First-principles data

## the aqueous cleavage of the In-N bond of In(NH2)2(NH3)-NHIn(NH2)2(NH3) (a cluster model of InN) by acid hydrolysis with H3O⁺, 3 further explicit waters, etchant at 1 mol/L, hydrolysis
PBE0-D3(BJ)/SMD//B3LYP-D4 results
remark: this method missed its lab check; the change with temperature is unreliable; the metal has fewer neighbors than in many solids, so may react far more easily than its film; the metal may hold too few waters; ωB97M-V's barriers on metals are below measured ones; forms with a further bridge, which can be much lower, were left out
lg(k/s⁻¹) per bond from Eyring theory at 80 °C and c(etchant) = 1 mol/L: 1.8
lg(k/s⁻¹) per bond from Eyring theory at 160 °C and c(etchant) = 1 mol/L: 3.7

## acid hydrolysis of the Al–N bond in the AlN cluster model AlF<sub>2</sub>(H<sub>2</sub>O)-NHAl(OH)<sub>2</sub>(H<sub>2</sub>O) by aqueous H<sub>3</sub>O⁺, hydrolysis in 1 M etchant with 3 extra explicit solvent waters
PBE0-D3(BJ)/SMD//B3LYP-D4 results
remark: this method missed its lab check; the change with temperature is unreliable; the metal has fewer neighbors than in many solids, so may react far more easily than its film; the metal may hold too few waters; ωB97M-V's barriers on metals are below measured ones; forms with a further bridge, which can be much lower, were left out
lg(k/s⁻¹) per bond from Eyring theory at 80 °C and c(etchant) = 1 mol/L: 4.0
lg(k/s⁻¹) per bond from Eyring theory at 160 °C and c(etchant) = 1 mol/L: 4.6

## the aqueous cleavage of the Si-H bond of Si(SiH3)2(OH)-H (a cluster model of silicon) by acid hydrolysis with H3O⁺, 3 further explicit waters, etchant at 1 mol/L, direct path with no adduct
DLPNO-CCSD(T)/CBS//B3LYP-D4 plus ωB97M-V/SMD solvation results
remark: this method missed its lab check; the change with temperature is unreliable; probably too high, as the hydronium must stay beside the bond
lg(k/s⁻¹) per bond from Eyring theory at 80 °C and c(etchant) = 1 mol/L: -7.1
lg(k/s⁻¹) per bond from Eyring theory at 160 °C and c(etchant) = 1 mol/L: -5.1

## the aqueous cleavage of the Si-O bond of Si(OSiH3)2F-OSiH3 (a cluster model of SiO2) by F⁻, 3 further explicit waters, etchant at 1 mol/L, associative path
r2SCAN-D4/SMD//B3LYP-D4 results
remark: this method missed its lab check; the change with temperature is unreliable; rough, as its top isn't a saddle
lg(k/s⁻¹) per bond from Eyring theory at 80 °C and c(etchant) = 1 mol/L: 1.5

## the aqueous cleavage of the Ga-N bond of [Ga(OH)3-NH2]⁻ (a cluster model of GaN in an alkali) by F⁻, 3 further explicit waters, etchant at 1 mol/L, a path on which the metal first binds the new group
r2SCAN-D4/SMD//B3LYP-D4 results
remark: this method missed its lab check; the change with temperature is unreliable; continuum solvation is poor at so high a charge; the metal has fewer neighbors than in many solids, so may react far more easily than its film; the metal may hold too few waters; ωB97M-V's barriers on metals are below measured ones
lg(k/s⁻¹) per bond from Eyring theory at 80 °C and c(etchant) = 1 mol/L: 6.8

## the aqueous cleavage of the Sc-N bond of ScF2(H2O)-NHSc(OH)2(H2O) (a cluster model of ScN) by acid hydrolysis with H3O⁺, 3 further explicit waters, etchant at 1 mol/L, hydrolysis
LC-ωPBE-D3(BJ)/SMD//B3LYP-D4 results
remark: this method missed its lab check; the change with temperature is unreliable; the metal has fewer neighbors than in many solids, so may react far more easily than its film; the metal may hold too few waters; ωB97M-V's barriers on metals are below measured ones; forms with a further bridge, which can be much lower, were left out
lg(k/s⁻¹) per bond from Eyring theory at 80 °C and c(etchant) = 1 mol/L: 4.2
lg(k/s⁻¹) per bond from Eyring theory at 160 °C and c(etchant) = 1 mol/L: 5.5

## solution-phase Si-Si bond oxidation of SiH<sub>2</sub>(SiH<sub>3</sub>)-SiH<sub>3</sub> (Si cluster model, oxidizer: H<sub>2</sub>O<sub>2</sub>, solvent: water), 1 further explicit water, etchant at 1 mol/L, multistep oxidation
DLPNO-CCSD(T)/CBS//B3LYP-D4 plus ωB97M-V/SMD solvation results
remark: this method missed its lab check; the change with temperature is unreliable
lg(k/s⁻¹) per bond from Eyring theory at 80 °C and c(etchant) = 1 mol/L: -10.6

## aqueous In(OH)F(H<sub>2</sub>O)-NHIn(OH)<sub>2</sub>(H<sub>2</sub>O) + HF + H<sub>3</sub>O⁺ reaction (In–N cleavage, InN cluster model), 3 more waters included explicitly, 1 mol dm⁻³ etchant with its components already associated, metal first takes up the new ligand
r2SCAN-D4/SMD//B3LYP-D4 results
remark: this method missed its lab check; the metal has fewer neighbors than in many solids, so may react far more easily than its film; the metal may hold too few waters; ωB97M-V's barriers on metals are below measured ones; forms with a further bridge, which can be much lower, were left out
base-10 logarithm of the per-bond Eyring rate in s⁻¹ at 25 °C and a pre-associated etchant concentration of 1 mol L⁻¹: -0.2